TPSS run on La₄Zr₃TiSi₄ (space group I4̄2m) (remark: doubtful: it includes the strain energy of another functional's geometry) finished: E_mix (ref. LaZrSi and LaTiSi, both P4/nmm) = 7.477 meV per atom